Computed values

Calculations on the (110) surface plane of Bi1 Li3 O4 in P4<sub>2</sub>/mnm with r²SCAN+rVV10 yield a surface energy of 0.76 J/m².